DFT results

ScInS2 (space group R-3m) by r2SCAN => volume 23 Å^3/atom
IrSbAs (space group P21/c) by HSE06 => calculated bandgap 1.3 eV [experiment: IrSbAs (phase not stated): band gap = 0.4 eV (ceramic, thermal gap, approximate, from data up to 800 K, resistivity vs temperature)]